- ordered ZrNiGe₀.₅Si₀.₅ (P4mm, No. 99), constrained to the Nb₂Ni₂GeSi lattice: PBEsol theoretical band gap 0.00 eV
- AgC2SeSO6F6 (P1): LDA theoretical band gap 0.00 eV
- Ba₄P₂O (Cmce, No. 64), +0.5% (001) biaxial strain: HSE06 theoretical band gap 1.61 eV
- CaZr₂TeO₈ (Cmmm, No. 65): HSE06 theoretical band gap 4.04 eV
- CsAcS₂ (P6₃/mmc, No. 194): LDA theoretical band gap 2.44 eV
- RbCuCl₂ (C2/m, No. 12): HSE06 theoretical band gap 4.77 eV
- ordered In₀.₅Al₀.₅P₀.₂₅Sb₀.₂₅As₀.₅ (Pm, No. 6): mBEEF theoretical band gap 1.03 eV
- InGaBAlP₄ (Pm, No. 6), -3.6% [001] uniaxial strain: HSE06 theoretical band gap 1.26 eV
- TiAs₂O₆H₂ (P3̄, No. 147), constrained to the TiAs₂O₆F₂ lattice: HSE06+D3(BJ) theoretical band gap 4.95 eV
- BaSrLaRuO₆ (R3, No. 146), -1.5% [112̄0] uniaxial strain: SCAN0 (remark: not the ground state) theoretical band gap 3.62 eV
- TaNbAsP (Imm2): LDA theoretical band gap 0.00 eV
- Li₂BaS₂ (I4/mmm, No. 139): r2SCAN0 theoretical band gap 3.91 eV
- ScYTl₂Te₃S (Pm, No. 6): HSE06 theoretical band gap 1.29 eV
- Ag₂CdSiSSe₃ (Cm, No. 8): r2SCANh theoretical band gap 1.50 eV
- Na₂ZnSiS₂Se₂ (Fmm2, No. 42), -1.2% (010) biaxial strain: SCAN0 theoretical band gap 3.03 eV
- PbTiTeO₆ (P312, No. 149): HSE06 theoretical band gap 2.74 eV